hydroxylated wurtzite ZnO(0001) (5.6 bridging OH/nm²), reaction Ru(EtCp)2 → Ru(EtCp)* + EtCp* (Ru(EtCp)2 = bis(ethylcyclopentadienyl)ruthenium) at a full inhibitor layer of aniline (bound by aniline + OH* → C6H6N* + H2O; 4.9 per nm²), less one molecule per cell,, A = 1.44 nm² per cell
functional: HSE06-D3(BJ)//r²SCAN+rVV10
remark: not checked against measurements; a structure isn't fully relaxed; a surface atom is drawn up, over an unknown barrier; from a constrained structure, not a true saddle; the polar slab has an unscreened field
E$_{TS}$ − E(separated reactants): 8.47 eV
activation barrier from the adsorbed state: 9.23 eV
ΔE‡ shift of the TS level by the inhibitor (inhibited − uninhibited, best site on each): 7.93 eV

methyl-terminated amorphous SiO$_2$ with residual OH (2.8 Si-CH$_3$ and 1.4 OH per nm²), a model of SiOCH, reaction [C7H17NO2Si]H* + Ru(EtCp)2 → [C7H17NO2Si]Ru(EtCp)* + EtCpH (Ru(EtCp)2 = bis(ethylcyclopentadienyl)ruthenium) at a full inhibitor layer of (3-aminopropyl)triethoxysilane (bound by APTES + H* → SiC7H18NO2* + C2H6O; 0.7 per nm²), A = 1.45 nm² per cell
functional: optB88-vdW//r²SCAN+rVV10
remark: not checked against measurements; an unconfirmed saddle; one patch of a glass that a learned potential made; the slab may have a lower form
E$_{TS}$ − E(separated reactants): 1.02 eV
activation barrier from the adsorbed state: 2.15 eV

clean (100) surface of TiN, reaction MoCl5 → MoCl4* + Cl* at a full inhibitor layer of benzaldehyde (bound by benzaldehyde → benzaldehyde*; 2.2 per nm²), less one molecule per cell,, A = 1.78 nm² per cell
functional: r²SCAN+rVV10
remark: not checked against measurements; an unconfirmed saddle; other bonds change too; the inhibitors move aside, over an unknown barrier
E$_{TS}$ − E(separated reactants): -4.93 eV
activation barrier from the adsorbed state: 0.76 eV
ΔE‡ shift of the TS level by the inhibitor (inhibited − uninhibited, best site on each): 0.70 eV

Ru (0001), bare, reaction [C4H9S]* + Si(OH)(OtBu)3 → OH* + [C4H9S]Si(OtBu)3 (Si(OH)(OtBu)3 = tris(tert-butoxy)(hydroxy)silane) at a full inhibitor layer of butanethiol (bound by BuSH → C4H9S* + ½ H2; 5.7 per nm²), A = 1.57 nm² per cell
functional: rev-vdW-DF2//r²SCAN+rVV10
remark: not checked against measurements; a surface atom is drawn up, over an unknown barrier; an inhibitor lifts off the surface, over an unknown barrier; from a constrained structure, not a true saddle; its electronic state is in doubt
E$_{TS}$ − E(separated reactants): 7.59 eV
activation barrier from the adsorbed state: 8.23 eV

HfO$_2$ (amorphous, bare surface), reaction [C6H5N]H* + Hf(NMe2)4 → [C6H5N]Hf(NMe2)3* + HNMe2 (Hf(NMe2)4 = tetrakis(dimethylamido)hafnium) at a full inhibitor layer of aniline (bound by aniline → C6H6N* + H*; 1.7 per nm²), A = 1.19 nm² per cell
functional: HSE06-D3(BJ)//r²SCAN+rVV10
remark: not checked against measurements; one patch of a glass that a learned potential made
E$_{TS}$ − E(separated reactants): 0.18 eV
activation barrier from the adsorbed state: 2.05 eV
reaction energy with the products still adsorbed, referenced to the separated reactants: -0.70 eV
reaction energy from the separated reactants to the separated products: -0.47 eV

non-crystalline Si$_3$N$_4$ with 4.3 surface NH$_2$ and 4.3 surface NH per square nanometer, reaction N-H* + Ru(EtCp)2 → N-Ru(EtCp)* + EtCpH (Ru(EtCp)2 = bis(ethylcyclopentadienyl)ruthenium) at a full inhibitor layer of (3-aminopropyl)triethoxysilane (bound by APTES → SiC9H22NO3* + H*; 1.7 per nm²), A = 1.16 nm² per cell
functional: r²SCAN+rVV10
remark: not checked against measurements; an unconfirmed saddle; its edge-sharing tetrahedra may be unusually reactive; one patch of a glass that a learned potential made; the reference layer relaxed to a lower form; the slab has a lower form
E$_{TS}$ − E(separated reactants): 1.95 eV
activation barrier from the adsorbed state: 2.87 eV
ΔE‡ shift of the TS level by the inhibitor (inhibited − uninhibited, best site on each): 0.34 eV

W (110), bare, reaction Mo(MeCp)(CO)2(NO) → O* + C8H7MoNO2* (Mo(MeCp)(CO)2(NO) = dicarbonyl(methylcyclopentadienyl)(nitrosyl)molybdenum) at a full inhibitor layer of butanethiol (bound by BuSH → C4H9S* + ½ H2; 6.1 per nm²), less one molecule per cell,, A = 1.48 nm² per cell
functional: rev-vdW-DF2//r²SCAN+rVV10
remark: not checked against measurements; from a constrained structure, not a true saddle; the inhibitors move aside, over an unknown barrier; the reference layer relaxed to a lower form; the top may be a constrained point on the way into the layer
E$_{TS}$ − E(separated reactants): 1.48 eV

amorphous MoO3 with 4.1 OH per nm² (a model of molybdenum's native oxide), carrying the product of Ru(dmbd)(CO)3 → Ru(dmbd)(CO)2* + CO, reaction Ru(dmbd)(CO)2* + H2 → RuH(dmbd)(CO)2* + H* (with that H on an atom that held the fragment), 1.46 nm² cell
functional: optB88-vdW//r²SCAN+rVV10
remark: not checked against measurements; a structure isn't fully relaxed; from a constrained structure, not a true saddle; its electronic state is in doubt; one patch of a glass that a learned potential made; the precursor's own reaction is doubtful; the reference surface relaxed to a lower form
E$_{TS}$ − E(separated reactants): 0.72 eV

Cu (111), bare, reaction Ru(chd)(CO)3 → Ru(chd)(CO)2* + CO* (Ru(chd)(CO)3 = tricarbonyl(1,3-cyclohexadiene)ruthenium) at a full inhibitor layer of butanethiol (bound by BuSH → C4H9S* + ½ H2; 6.1 per nm²), less one molecule per cell,, A = 1.48 nm² per cell
functional: optB88-vdW//r²SCAN+rVV10
remark: not checked against measurements
E$_{TS}$ − E(separated reactants): 2.21 eV
activation barrier from the adsorbed state: 3.01 eV
ΔE‡ shift of the TS level by the inhibitor (inhibited − uninhibited, best site on each): 2.69 eV
reaction energy with the products still adsorbed, referenced to the separated reactants: 2.14 eV

bare cubic TaN(100), distorted, reaction [C2H6N]* + HfCl4 → Cl* + [C2H6N]HfCl3 at a full inhibitor layer of bis(dimethylamino)dimethylsilane (bound by SiMe2(NMe2)2 → SiC4H12N* + C2H6N*; 1.3 per nm²), A = 1.54 nm² per cell
functional: optB88-vdW//r²SCAN+rVV10
remark: not checked against measurements; from a constrained structure, not a true saddle; its electronic state is in doubt; the ideal slab's distortion is peculiar to this cell; the true top may be higher
E$_{TS}$ − E(separated reactants): -0.33 eV
activation barrier from the adsorbed state: 1.20 eV